HSEsol predicts that a Fe(Ga)-Ca(Ga) pair in wurtzite gallium nitride (most favourable atomic arrangement for each defect charge) (remark: not checked against measurements) has a (1+/0) level relative to the valence band maximum of 0.02 eV, a d(E_T − E_V)/dp, +1/0 level of -5 meV/GPa and a linear pressure coefficient of E_CBM − ε(+1/0) of 42 meV/GPa.
DD-RSH-CAM predicts that Pt on Ti's site in tetragonal BaTiO3 (space group P4mm) (remark: the perfect host is probably unstable at 0 K; spin-orbit coupling matters here, and is left out; less sure for a partly filled d or f shell; a charge may not be stable) has a (0/1-) level relative to the valence band maximum of 2.74 eV, a (0/1-) level's depth below the conduction band minimum of 1.58 eV, a (1-/2-) level relative to the valence band maximum of 2.91 eV and a (1-/2-) level's depth below the conduction band minimum of 1.41 eV.